{"compound": "Al3P2As", "space_group": "Imm2, #44", "method": "PBE+D4", "volume [Å³/atom]": 21.1}